First-principles data

Task: estimate the r2SCAN-D4//PBE0-D3(BJ) result for the gas-phase reaction Zr(OH)3 → Zr(OH)2 + OH (remark: not checked against measurements; a ground state's spin is unsure).
Answer: bond dissociation energy at 298 K (as an enthalpy) 547.5 kJ mol⁻¹

Q: What does ωB97M(2)//PBE0-D3(BJ) give for the gas-phase reaction GaH2(OH) → GaH2 + OH (remark: not checked against measurements)?
A: The bond dissociation energy at 298 K (as an enthalpy) is 457.4 kJ mol⁻¹.

Task: estimate the ωB97M-V//PBE0-D3(BJ) result for the gas-phase reaction Ni(guan)2 → Ni(guan) + guan (guan: N,N'-diisopropyl-2-dimethylamidoguanidinato) (remark: not checked against measurements; a ground state's spin is unsure).
Answer: bond dissociation energy at 298 K (as an enthalpy) 360.0 kJ mol⁻¹, Gibbs energy change on reaction at 298 K and 1 bar 284 kJ mol⁻¹, Gibbs energy change on reaction at 500 K and 1 bar 233 kJ mol⁻¹ and Gibbs energy change on reaction at 700 K and 1 bar 183 kJ mol⁻¹

Task: estimate the CCSD(T)//PBE0-D3(BJ) result for the gas-phase reaction ZnCl(OSiMe3) → ZnCl + OSiMe3 (remark: not checked against measurements).
Answer: bond dissociation energy at 298 K (as an enthalpy) 448.6 kJ mol⁻¹

Task: estimate the ωB97M-V//PBE0-D3(BJ) result for the gas-phase reaction Mo(NEtMe)5 → Mo(NEtMe)4 + NEtMe (remark: not checked against measurements).
Answer: bond dissociation energy at 298 K (as an enthalpy) 108.8 kJ mol⁻¹, Gibbs energy change on reaction at 298 K and 1 bar 45 kJ mol⁻¹, Gibbs energy change on reaction at 500 K and 1 bar 4 kJ mol⁻¹ and Gibbs energy change on reaction at 700 K and 1 bar -36 kJ mol⁻¹

Q: What does ωB97M-V//PBE0-D3(BJ) give for the gas-phase reaction ZnClI → ZnCl + I?
A: The bond dissociation energy at 298 K (as an enthalpy) is 306.3 kJ mol⁻¹, the Gibbs energy change on reaction at 298 K and 1 bar is 268 kJ mol⁻¹, the Gibbs energy change on reaction at 500 K and 1 bar is 241 kJ mol⁻¹ and the Gibbs energy change on reaction at 700 K and 1 bar is 215 kJ mol⁻¹.

Q: What does r2SCAN-D4//PBE0-D3(BJ) give for the gas-phase reaction ZnMe(nPr) → ZnMe + nPr (remark: the same calculation in ωB97M-V missed its lab check)?
A: The bond dissociation energy at 298 K (as an enthalpy) is 262.8 kJ mol⁻¹.

Task: estimate the ωB97M-V//PBE0-D3(BJ) result for the gas-phase reaction HfF4(OH2) → HfF4 + H2O (remark: not checked against measurements).
Answer: bond dissociation energy at 298 K (as an enthalpy) 73.5 kJ mol⁻¹, Gibbs energy change on reaction at 298 K and 1 bar 38 kJ mol⁻¹, Gibbs energy change on reaction at 500 K and 1 bar 14 kJ mol⁻¹ and Gibbs energy change on reaction at 700 K and 1 bar -9 kJ mol⁻¹

Q: What does r2SCAN-D4//PBE0-D3(BJ) give for the gas-phase reaction InF3(PMe3) → InF3 + PMe3 (remark: this method missed its lab check)?
A: The bond dissociation energy at 298 K (as an enthalpy) is 158.6 kJ mol⁻¹.

Task: estimate the PBE0-D3(BJ) result for the gas-phase reaction HfCl3(OSiMe3) → HfCl3 + OSiMe3 (remark: not checked against measurements).
Answer: bond dissociation energy at 298 K (as an enthalpy) 572.1 kJ mol⁻¹ and molar reaction entropy Δ_rS_m at 298 K and 1 bar 179 J/(mol K)

Q: What does PBE0-D3(BJ) give for the gas-phase reaction SnCl4(PH3) → SnCl4 + PH3 (remark: not checked against measurements)?
A: The bond dissociation energy at 298 K (as an enthalpy) is 16.2 kJ mol⁻¹ and the molar reaction entropy Δ_rS_m at 298 K and 1 bar is 128 J/(mol K).

Q: What does PBE0-D3(BJ) give for the gas-phase reaction W(OEt)6 → W(OEt)5 + OEt (remark: not checked against measurements)?
A: The bond dissociation energy at 298 K (as an enthalpy) is 296.9 kJ mol⁻¹ and the molar reaction entropy Δ_rS_m at 298 K and 1 bar is 214 J/(mol K).

Q: What does ωB97M-V//PBE0-D3(BJ) give for the gas-phase reaction BiH2Me → BiH2 + Me (remark: not checked against measurements)?
A: The bond dissociation energy at 298 K (as an enthalpy) is 202.8 kJ mol⁻¹, the Gibbs energy change on reaction at 298 K and 1 bar is 160 kJ mol⁻¹, the Gibbs energy change on reaction at 500 K and 1 bar is 131 kJ mol⁻¹ and the Gibbs energy change on reaction at 700 K and 1 bar is 102 kJ mol⁻¹.

Task: estimate the ωB97M(2)//PBE0-D3(BJ) result for the gas-phase reaction CoCp(CO)2 → CoCp(CO) + CO (remark: this method missed its lab check; far from the other functionals).
Answer: bond dissociation energy at 298 K (as an enthalpy) 299.4 kJ mol⁻¹

Q: What does r2SCAN-D4//PBE0-D3(BJ) give for the gas-phase reaction Sb(OSiMe3)3 → Sb(OSiMe3)2 + OSiMe3 (remark: not checked against measurements)?
A: The bond dissociation energy at 298 K (as an enthalpy) is 383.3 kJ mol⁻¹.

Task: estimate the CCSD(T)//PBE0-D3(BJ) result for the gas-phase reaction Mg(SiH3)Cl → MgCl + SiH3 (remark: not checked against measurements).
Answer: bond dissociation energy at 298 K (as an enthalpy) 248.4 kJ mol⁻¹

Q: What does r2SCAN-D4//PBE0-D3(BJ) give for the gas-phase reaction AlH2(OH) → AlH2 + OH (remark: not checked against measurements)?
A: The bond dissociation energy at 298 K (as an enthalpy) is 523.3 kJ mol⁻¹.

Task: estimate the r2SCAN-D4//PBE0-D3(BJ) result for the gas-phase reaction InBr3(SMe2) → InBr3 + Me2S (remark: this method missed its lab check).
Answer: bond dissociation energy at 298 K (as an enthalpy) 105.2 kJ mol⁻¹

Q: What does ωB97M(2)//PBE0-D3(BJ) give for the gas-phase reaction La(triaz)3 → La(triaz)2 + triaz (triaz: 1,3-diisopropyltriazenido) (remark: not checked against measurements; the functionals disagree widely)?
A: The bond dissociation energy at 298 K (as an enthalpy) is 455.9 kJ mol⁻¹.

Task: estimate the ωB97M(2)//PBE0-D3(BJ) result for the gas-phase reaction AlCl2(OPh) → AlCl2 + OPh (remark: not checked against measurements).
Answer: bond dissociation energy at 298 K (as an enthalpy) 401.6 kJ mol⁻¹

Task: estimate the r2SCAN-D4//PBE0-D3(BJ) result for the gas-phase reaction BMe3(OMe2) → BMe3 + Me2O (remark: this method missed its lab check).
Answer: bond dissociation energy at 298 K (as an enthalpy) 17.3 kJ mol⁻¹

Task: estimate the ωB97M(2)//PBE0-D3(BJ) result for the gas-phase reaction WCl(NH2)5 → WCl(NH2)4 + NH2 (remark: not checked against measurements).
Answer: bond dissociation energy at 298 K (as an enthalpy) 207.9 kJ mol⁻¹

Q: What does ωB97M-V//PBE0-D3(BJ) give for the gas-phase reaction RuI3 → RuI2 + I (remark: not checked against measurements; spin-orbit coupling is treated only roughly)?
A: The bond dissociation energy at 298 K (as an enthalpy) is 132.9 kJ mol⁻¹, the Gibbs energy change on reaction at 298 K and 1 bar is 101 kJ mol⁻¹, the Gibbs energy change on reaction at 500 K and 1 bar is 78 kJ mol⁻¹ and the Gibbs energy change on reaction at 700 K and 1 bar is 55 kJ mol⁻¹.

Task: estimate the ωB97M-V//PBE0-D3(BJ) result for the gas-phase reaction Al(NMe2)3 → Al(NMe2)2 + NMe2 (remark: not checked against measurements).
Answer: bond dissociation energy at 298 K (as an enthalpy) 397.7 kJ mol⁻¹, Gibbs energy change on reaction at 298 K and 1 bar 336 kJ mol⁻¹, Gibbs energy change on reaction at 500 K and 1 bar 294 kJ mol⁻¹ and Gibbs energy change on reaction at 700 K and 1 bar 253 kJ mol⁻¹

Q: What does ωB97M(2)//PBE0-D3(BJ) give for the gas-phase reaction NbF5(NHMe2) → NbF5 + HNMe2 (remark: not checked against measurements)?
A: The bond dissociation energy at 298 K (as an enthalpy) is 138.9 kJ mol⁻¹.

Task: estimate the r2SCAN-D4//PBE0-D3(BJ) result for the gas-phase reaction Si(iBu)F3 → SiF3 + iBu.
Answer: bond dissociation energy at 298 K (as an enthalpy) 379.7 kJ mol⁻¹

Q: What does r2SCAN-D4//PBE0-D3(BJ) give for the gas-phase reaction BH2(OiPr) → BH(OiPr) + H (remark: not checked against measurements)?
A: The bond dissociation energy at 298 K (as an enthalpy) is 413.5 kJ mol⁻¹.

Task: estimate the CCSD(T)//PBE0-D3(BJ) result for the gas-phase reaction GaF → Ga + F (remark: not checked against measurements).
Answer: bond dissociation energy at 298 K (as an enthalpy) 575.9 kJ mol⁻¹

Q: What does ωB97M(2)//PBE0-D3(BJ) give for the gas-phase reaction Sc(NEtMe)3 → Sc(NEtMe)2 + NEtMe (remark: not checked against measurements)?
A: The bond dissociation energy at 298 K (as an enthalpy) is 364.1 kJ mol⁻¹.

Q: What does PBE0-D3(BJ) give for the gas-phase reaction TiCp(OiPr)3 → TiCp(OiPr)2 + OiPr (remark: not checked against measurements)?
A: The bond dissociation energy at 298 K (as an enthalpy) is 341.3 kJ mol⁻¹ and the molar reaction entropy Δ_rS_m at 298 K and 1 bar is 193 J/(mol K).

Task: estimate the PBE0-D3(BJ) result for the gas-phase reaction BH2(NCO) → BH2 + NCO (remark: not checked against measurements).
Answer: bond dissociation energy at 298 K (as an enthalpy) 573.9 kJ mol⁻¹ and molar reaction entropy Δ_rS_m at 298 K and 1 bar 145 J/(mol K)

Q: What does r2SCAN-D4//PBE0-D3(BJ) give for the gas-phase reaction AlH2(hmds) → AlH2 + hmds (hmds: bis(trimethylsilyl)amido) (remark: not checked against measurements)?
A: The bond dissociation energy at 298 K (as an enthalpy) is 438.0 kJ mol⁻¹.